DFT results

According to r²SCAN shifted to the HSE06 gap, BaMnCm₂S₅ (I4/mcm) has a n_o(589 nm) of 2.86 and an index of refraction for c-polarized light (589 nm) of 2.89.